crystal, symmetry, functional, shear modulus G [GPa], Young's modulus E [GPa]
Au2 Ba1 S4 Sn1, "C222_1, No. 20", r²SCAN+rVV10, 15, 41
Mg3 Mn1 Te4, "Pmm2, No. 25", r2SCAN, 13, 36
Bi1 Cu2 Y5, "I4/mcm, No. 140", r2SCAN, 22, 58
Ag1 In2 Sm1, "I4/mmm, No. 139", r2SCAN, 36, 91